DFT results

compound, symmetry, theory, energy relative to the Cmmm structure [meV/atom]
Pt3Cu, I4/mmm, MEAM (force field), -10.54
Ta2O5, Pbam, PBEsol, 89.37
VAl, Cmcm, RPA@r²SCAN, 78.58